Calculated properties

At the r²SCAN level, the SrScAs (100) surface (#129) (film 10.6 angstroms in thickness) shows a workfunction of 3.2 eV. At the HSE level, the Fe₂Ir (001) surface (#63) (film 10.1 angstroms in thickness) (remark: not the ground state; doubtful) shows a workfunction of 4.7 eV. According to r²SCAN, the IrAl₃ (100) surface (#136) (film 6.5 angstroms in thickness) has a workfunction of 4.4 eV. At the LDA+U level, the SrCuO₄ (001) surface (#2) (film 6.1 angstroms in thickness) shows a workfunction of 4.9 eV.